compound & symmetry & theory & result \\
\hline
Cs$_2$OsCl$_5$F & I4mm & r2SCAN+rVV10 & abs(m$_{spin}$) on Os (SOC) 0.88 Bohr magnetons \\
K$_4$InNp$_3$Se$_8$ & R-3m & r2SCAN+rVV10 & abs(m$_{spin}$) on Np (SOC) 3.53 Bohr magnetons; spin contribution to the total magnetic moment with SOC 11.55 μB per formula unit \\
Na$_3$Bi$_3$PaTe$_8$ & R-3m & r2SCAN+rVV10 & abs(m$_{spin}$) on Pa (SOC) 0.91 Bohr magnetons \\
NpIClF & R3m & r2SCAN+rVV10 & abs(m$_{spin}$) on Np (SOC) 3.38 Bohr magnetons; spin contribution to the total magnetic moment with SOC 3.88 μB per formula unit \\
Sr$_2$NpTiO$_6$ & C2/m & DFT (r2SCAN) & abs(m$_{spin}$) on Np (SOC) 2.38 Bohr magnetons \\
Sr$_3$IrN$_3$ & P6$_3$/m & DFT (r2SCAN) & abs(m$_{spin}$) on Ir (SOC) 0.16 Bohr magnetons; spin contribution to the total magnetic moment with SOC 0.79 μB per formula unit \\
Na$_2$PuO$_4$ & Pbam & r2SCAN+U & abs(m$_{spin}$) on Pu (SOC) 1.72 Bohr magnetons; spin contribution to the total magnetic moment with SOC 1.88 μB per formula unit \\
EuSnS$_2$ & P2$_1$/c & r2SCAN+rVV10 & abs(m$_{spin}$) on Eu (SOC) 6.78 Bohr magnetons; spin contribution to the total magnetic moment with SOC 6.98 μB per formula unit \\
RbAm$_2$Cl$_8$ & C2/m & r2SCAN+rVV10 & abs(m$_{spin}$) on Am (SOC) 5.33 Bohr magnetons; spin contribution to the total magnetic moment with SOC 10.67 μB per formula unit \\
C$_6$H$_{18}$CoHgN$_4$Sb$_2$Se$_5$ & P-1 & r2SCAN+rVV10 & abs(m$_{spin}$) on Co (SOC) 2.41 Bohr magnetons \\
MnPd$_4$Sn & C2/m & DFT (r2SCAN) & abs(m$_{spin}$) on Mn (SOC) 4.15 Bohr magnetons \\
Gd2SnAt2 & P-3m1 & r2SCAN+rVV10 & abs(m$_{spin}$) on Gd (SOC) 7.07 Bohr magnetons \\
Tl$_3$CrS$_3$ & P2$_1$/m & r2SCAN+rVV10 & abs(m$_{spin}$) on Cr (SOC) 2.79 Bohr magnetons \\
Sc$_3$Hf$_3$FeAs$_2$ & P-62m & DFT (r2SCAN) & abs(m$_{spin}$) on Sc (SOC) 0.17 Bohr magnetons; abs(m$_{spin}$) on Fe (SOC) 1.93 Bohr magnetons; spin contribution to the total magnetic moment with SOC 3.10 μB per formula unit \\
SrGdCuTeS$_2$ & Cmcm & r2SCAN+rVV10 & abs(m$_{spin}$) on Gd (SOC) 6.94 Bohr magnetons \\
NbCr$_2$Pt$_8$ & Immm & DFT (r2SCAN) & abs(m$_{spin}$) on Cr (SOC) 2.98 Bohr magnetons \\